Calculated properties

| Crystal | Symmetry | System | Functional | Remark | Result |
|---|---|---|---|---|---|
| gas-phase dissociation WCl5(NCMe) → WCl4(NCMe) + Cl | - | NCMe: acetonitrile | PBE0-D3(BJ)//ωB97X-D3(BJ) | not checked against measurements | BDE at 0 K 2.59 eV |
| W_Al in CoAl(110) (Al/Co-terminated, site depth 2.1 Å) | - | - | rev-vdW-DF2 | this method missed its lab check on pure metals | ΔE_sub (W from W(s), Al to Al(s)) 0.94 eV; E_segr from a like site at 4.1 Å depth to this site (negative if exothermic) -0.57 eV |
| ZnO (zinc(II) oxide) | - | complex formed by Na substituting for Zn and H in an interstitial position, charge 0, atom: O with 1 H at 0.98 Å, 3 Zn at 2.10 to 2.11 Å and 1 Na at 2.27 Å, 1.0 Å from the defect | r²SCAN ΔSCF | such values missed their lab check | ΔEB(O 1s) relative to the perfect crystal 1.90 eV; O 1s initial-state CLS vs. defect-free bulk 1.19 eV; screening contribution to the O 1s binding-energy shift with respect to the pristine crystal 0.71 eV |
| freestanding HfO2 membrane with (110) faces and 8 cation layers, derived from the monoclinic P21/c polymorph | - | under -3% biaxial strain, clean surfaces | HSE06 on r²SCAN+rVV10 geometries | not checked against measurements; the k-mesh can miss a band edge | ionization energy averaged over both surfaces 6.61 eV; mean electron affinity of the two faces 1.50 eV; theoretical energy band gap (counting any surface states) 5.10 eV |
| ZnInGaO4 (IGZO) | R3m, #160 | La substituting for Zn, ordered host, defect charge +1, defect density 1E20/cm³, carrier scattering of phonons omitted, direction-averaged | r²SCAN + T-matrix and Boltzmann transport | this method missed its lab check on dopants that give free carriers; the defect's scattering is probably a little low; the real, disordered material conducts heat much less well | lattice thermal conductivity (LTC) at T = 200 K 21.1 W m-1 K-1; lattice thermal conductivity (LTC) at T = 400 K 11.0 W m-1 K-1; lattice thermal conductivity (LTC) at T = 600 K 7.70 W m-1 K-1 |
| Ta (tantalum metal) | Im-3m, #229 | uniaxial strain ⊥ (110), zero transverse strain | DFT-r2SCAN | - | ρv² of the slowest elastic wave at 6% elongation 35.8 GPa |
| amorphous In-Ga-Zn oxide (In:Ga:Zn = 10:1:1) | - | O atom (bonded to 3 In at 2.03 to 2.18 Å), defect-free, quenched sample 2 | DFT-r2SCAN | such values missed their lab check; a learned potential made the glass | ¹⁷O C_Q 5.68 MHz; quadrupolar asymmetry parameter ηQ 0.38 |
| Cu2O(100) surface bearing 5.6 bridging OH groups per nm², representing the native oxide of copper | - | reaction O-H* + HfCpCl3 → O-Hf(C5H5)Cl2* + HCl (HfCpCl3 = trichloro(cyclopentadienyl)hafnium), 1.43 nm² supercell | optB88-vdW//r²SCAN+rVV10 | not checked against measurements | reaction energy from the separated reactants to the adsorbed products -0.86 eV; energy of the separated products relative to the separated reactants -0.66 eV; desorption energy of the gaseous by-product 0.20 eV |
| Rh_Ir in a-Ir45Ta55 | - | mean across local environments, one per site | DFT-r2SCAN | not checked against measurements; a learned potential made the glass; only 2 sites gave a value | E_f of the substitutional defect relative to bulk Rh and bulk Ir 0.15 eV |
| gas-phase DEA channel MnO(OH)2 + e⁻ → MnO(OH) + OH⁻ | - | - | B2GP-PLYP-D3(BJ)//ωB97X-D3(BJ) | not checked against measurements; spin-contaminated | reaction threshold energy from thermochemistry at 0 K 0.92 eV |
| GaN (gallium(III) nitride) | - | Tc substituting for Ga, spin state with total moment 2 μB for defect charge +2 and 1 μB for defect charge +1 | DD-r²SCAN | such values missed their lab check | Franck–Condon relaxation energy in charge state +2 after a vertical transition from charge state +1 0.54 eV; S (q = +2, from the q = +1 geometry) 11; effective phonon energy ħΩ in charge state +2, along the +2/+1 configuration coordinate 43 meV; Franck–Condon relaxation energy in charge state +1 after a vertical transition from charge state +2 0.54 eV; S (q = +1, from the q = +2 geometry) 11; effective phonon energy ħΩ in charge state +1, along the +2/+1 configuration coordinate 42 meV |
| atomic Al adsorbed on Cu(111) | - | - | rev-vdW-DF2 | this method missed its lab check | formation energy, Al(s) reference 0.22 eV |
| N at the coincidence interface of Cu(111) with N-terminated TiN(111) | - | one solute atom per 0.66 nm², matched at 4:3 surface cells, rotated by 30°, TiN strained by -2.4% and -2.4% | RPBE | the same calculation in r2SCAN missed its lab check; an idealized interface, with no sites tried inside the TiN | Rice-Wang change in work of separation per solute atom, solute on the TiN fracture surface (negative if embrittling) -1.82 eV |
| one V atom on free-standing graphene with a six-atom hole (one ring) whose 6 rim atoms each carry one H | - | where it lands | r²SCAN+rVV10 | this method missed its lab check | d⊥ from the sheet mid-plane 1.62 Å |
| amorphous In-Ga-Zn oxide (In:Ga:Zn = 5:1:3) | - | O atom (neighbours Ga at 1.90 Å (which has 5 O), In at 2.09 Å (6 O), In at 2.14 Å (6 O)), defect-free, quenched sample 3, 1 eV broadening, energy scale calibrated to ZnO's measured peak | r²SCAN with half a core hole | such values missed their lab check; a learned potential made the glass | X-ray absorption onset E_onset at the O K edge (0.25 Mb criterion) 531.69 eV; centre of gravity of the oxygen K-edge X-ray absorption spectrum over 528–548 eV 538.64 eV; energy of the 1st of 2 peaks in the oxygen K-edge X-ray absorption spectrum 535.3 eV; energy of the 2nd of 2 peaks in the O K-edge XANES 539.7 eV |
| LuPtGe | Pnma | r2SCAN structure, axes b < a < c | r²SCAN + Boltzmann transport with a constant mean free path | this method missed its lab check; so anisotropic that a polycrystal's value can lie far from the mean | 295 K Hall concentration (unsigned, from the mean Hall coefficient) 2.84 ×10²² cm⁻³; carrier Hall mobility normalised to a mean free path of 1 nm at 295 K 1.26 cm2/V·s |